Computed values

formula  system  functional  remark  result
clean NiSi(010) (Pnma setting, b the shortest axis)  surface Ni atom (bonded to H and 4 Si, and to Si of the adsorbate; 0.2 Å above the adsorbate-free surface's top heavy atom) beside reacted trisilylamine (split into H7NSi3 (on Ni and Si), H (on Si) and H (on Ni)), adsorption density 0.89 nm⁻²  r²SCAN ΔSCF on r²SCAN+rVV10 geometries  its lab check passed, but had no case like this; the thin slab distorts; the surface is metastable, as it has a lower form; its calibration, in a metal, may not carry over; other products may be lower  Ni 2p3/2 core-level binding energy (CLBE, Fermi-level reference, aligned to one measured peak) 853.84 eV
the gas-phase dissociative electron attachment e⁻ + Ta(O)H → TaH⁻ + O  -  ωB97M-V//ωB97X-D3(BJ)  not checked against measurements; a ground state's spin is unsure  thermodynamic threshold (T = 0 K) 7.10 eV
clean Si(001) 2×1  reaction GeH4(g) → GeH3* + H* (dissociative adsorption) at facing atoms of two dimer rows (bare Si and bare Si), 2.36 nm² surface cell  r²SCAN+rVV10  -  ΔE_ZPE of the intrinsic activation barrier (adsorbed state → TS) -0.01 eV; zero-point vibrational energy (ZPVE) correction to the TS energy, relative to the separated reactants 0.03 eV; ZPE correction to the adsorption energy of the unreacted adsorbed state 0.03 eV
clean Ru(0001)  reaction MeSH → SMe* + H* (by S-H scission; MeSH = methanethiol), 1.01 nm² supercell  r²SCAN+rVV10  -  Bader net atomic charge of the reacting Ru at the saddle point -0.03 e; Bader net atomic charge of the reacting S at the saddle point -0.13 e; Bader net atomic charge of the reacting H at the saddle point -0.03 e